DFT results

amorphous InGaZnO4 of low density (5.53 g/cm³), hydroxyl's H at interstitial H (charge +1) | LAK on r2SCAN geometries (remark: such values missed their lab check, which had only other elements; a learned potential made the glass; some sites aren't minima in HSE06; some sites include a lasting rearrangement of the glass) | arithmetic mean of the ²H C_Q magnitudes at the 5 sites where the O carrying the H is bound to 2 In and 1 Zn 0.245 MHz | size of the quadrupole coupling C_Q of ²H (mean over the 3 sites where its O is bonded to 3 In) 0.254 MHz | arithmetic mean of the ²H C_Q magnitudes at the 4 sites where the O carrying the H is bound to 1 In and 1 Ga 0.234 MHz | size of the quadrupole coupling C_Q of ²H (mean over the 3 sites where its O is bonded to 1 In, 1 Ga and 1 Zn) 0.236 MHz